We ran r²SCAN on C11b WSi2 with P substituted on W sites at the (114)[1-10] symmetric tilt grain boundary (most stable site, one solute atom per 0.82 nm²) and found that its nearest Si neighbour distance from the P solute is 2.22 angstrom, its nearest W neighbour distance from the P solute is 2.60 angstrom, its q_Bader of the P solute is -1.28 e and its Voronoi volume of the P solute is 14.0 Å^3.
We ran r²SCAN on an atom of phosphorus in place of titanium at the coherent boundary between the (001) face of C54 TiSi2 and the O-terminated (0001) face of α-quartz SiO2 (most stable site, one solute atom per 0.59 nm², matched at 1:1 surface cells, rotated by 0.1°, SiO2 strained by -2.9% and -3.4%, with a the shortest axis and c the longest) (remark: an idealized interface, with no sites tried inside the SiO2) and found that its nearest Si neighbour distance from the P solute is 2.20 angstrom, its nearest Ti neighbour distance from the P solute is 2.72 angstrom, its nearest O neighbour distance from the P solute is 2.91 angstrom, its q_Bader of the P solute is -1.66 e and its Voronoi volume of the P solute is 17.6 Å^3.
We ran r²SCAN on P substituting for W at the coincidence interface of tetragonal WSi2(110) with Ti-terminated TiN(111) (most stable site, one solute atom per 0.71 nm², matched at 4:9 surface cells, rotated by 0.2°, TiN strained by 1.2% and 0.4%) (remark: an idealized interface, with no sites tried inside the TiN) and found that its nearest Si neighbour distance from the P solute is 2.32 angstrom, its nearest Ti neighbour distance from the P solute is 2.59 angstrom, its nearest W neighbour distance from the P solute is 2.60 angstrom, its q_Bader of the P solute is -1.40 e, its magnetic moment of the P solute (Hirshfeld) is 0.00 Bohr magnetons and its Voronoi volume of the P solute is 14.3 Å^3.